{"formula": "a bilayer of H-WSTe (Te-W-S from the bottom) on H-WSTe (S-W-Te from the bottom) with its upper layer shifted 7/12 of the cell's long diagonal from AbA AcA stacking", "case": "sites lettered from the bottom, anions in capitals, AbA BaB is at 1/3", "xc": "r2SCAN+rVV10", "remark": "not checked against measurements", "energy relative to AbA BaB stacking [meV per unit cell]": 43.12, "vertical distance between the nearest atomic planes of adjacent layers [Å]": 3.908}